{"compound": "Mg3ZnO4", "space_group": "Pm-3m", "method": "revPBE+U+D3(BJ)-ATM", "total-energy difference E − E_R-3m [meV per atom]": -0.67}
{"compound": "Ni3Fe", "space_group": "I4/mmm, #139", "method": "PBE", "remark": "doubtful: it includes the strain energy of another functional's geometry", "total-energy difference E − E_R-3m [meV per atom]": -63.39}